{"formula": "gas-phase dissociation CF2=CFCH=CH2 → CH2CHCCF2 + F", "case": "parent molecule: 1,1,2-trifluoro-1,3-butadiene", "xc": "PBE0-D3(BJ)//ωB97X-D3(BJ)", "remark": "not checked against measurements", "bond cleavage energy at 0 K [eV]": 4.71}
{"formula": "gas-phase Mo(C2H4)(CO)2 fragmentation yielding Mo(C2H4)(CO) and CO", "xc": "PBE0-D3(BJ)//ωB97X-D3(BJ)", "remark": "not checked against measurements; a ground state's spin is unsure", "bond cleavage energy at 0 K [eV]": 2.20}
{"formula": "the gas-phase dissociation Si2Cl6 → SiCl3 + SiCl3", "xc": "CCSD(T)//ωB97X-D3(BJ)", "remark": "not checked against measurements", "bond cleavage energy at 0 K [eV]": 3.37}
{"formula": "gas-phase dissociation BH(OMe) → BH + OCH3", "xc": "CCSD(T)//ωB97X-D3(BJ)", "remark": "not checked against measurements", "bond cleavage energy at 0 K [eV]": 4.99}
{"formula": "I atom loss from gaseous SiHI to form SiH", "xc": "ωB97M-V//ωB97X-D3(BJ)", "remark": "not checked against measurements", "bond cleavage energy at 0 K [eV]": 2.98}
{"formula": "gas-phase dissociation SnMe3(O2CH) → SnMe3 + O2CH", "xc": "B2GP-PLYP-D3(BJ)//ωB97X-D3(BJ)", "remark": "not checked against measurements", "bond cleavage energy at 0 K [eV]": 4.43}
{"formula": "the gas-phase dissociation Ta(OH) → Ta + OH", "xc": "B2GP-PLYP-D3(BJ)//ωB97X-D3(BJ)", "remark": "not checked against measurements; includes a large, rough spin-orbit shift; spin-contaminated; an atom's spin-orbit lowering may be too small", "bond cleavage energy at 0 K [eV]": 4.69}
{"formula": "gas-phase dissociation CuCl(NCMe) → CuCl + MeCN", "case": "NCMe: acetonitrile", "xc": "CCSD(T)//ωB97X-D3(BJ)", "remark": "not checked against measurements", "bond cleavage energy at 0 K [eV]": 1.93}
{"formula": "the gas-phase dissociation Te(iPr)Cl → Te(iPr) + Cl", "xc": "B2GP-PLYP-D3(BJ)//ωB97X-D3(BJ)", "remark": "not checked against measurements; a structure keeps a stray imaginary mode", "bond cleavage energy at 0 K [eV]": 2.62}
{"formula": "gas-phase dissociation BHEt2 → BEt2 + H", "xc": "B2GP-PLYP-D3(BJ)//ωB97X-D3(BJ)", "remark": "not checked against measurements", "bond cleavage energy at 0 K [eV]": 4.33}
{"formula": "Cl atom loss from gaseous InCl2(NiPr2) to form InCl(NiPr2)", "xc": "r2SCAN-D4//ωB97X-D3(BJ)", "remark": "not checked against measurements", "bond cleavage energy at 0 K [eV]": 3.62}
{"formula": "the gas-phase dissociation W(CO)(NH3) → W(NH3) + CO", "xc": "CCSD(T)//ωB97X-D3(BJ)", "remark": "not checked against measurements", "bond cleavage energy at 0 K [eV]": 1.38}